Computed values

Calculations on grain-boundary diffusion of Ta along the Σ11 (113)[11̄0] symmetric tilt boundary of fcc Rh with RPBE (remark: the same calculation in r2SCAN missed its lab check) yield a migration energy of the Ta–vacancy pair on Rh sites along [11̄0] of 0.82 eV and a migration energy of the Ta–vacancy pair on Rh sites along [332̄] of 1.77 eV.